First-principles data

LiMgInCl6 (P-31c) by r2SCAN -> energy separation between the two highest valence bands 0.00 eV
KCaSbI6 (P312) by r²SCAN+rVV10 -> mean atomic volume 44.0 Å³/atom